tetragonal Zr2CuAs4 (space group P-4m2), (001) in-plane biaxial strain of +1.5%, no out-of-plane cell relaxation by r²SCAN+SOC => calculated band gap 0.00 eV
trigonal V2Ru (space group P-3m1), at the lattice parameters of Ta2Ru by MS-B86bl => calculated band gap 0.00 eV